Q: What does r2SCAN meta-GGA give for cubic pyrochlore Sc2Ge2O7?
A: The net moment is 0.00 μB/atom.

Q: What does r2SCAN+rVV10 give for NdOCl (P4/nmm) (remark: 4f moments left out)?
A: The net moment is 0.00 μB/atom.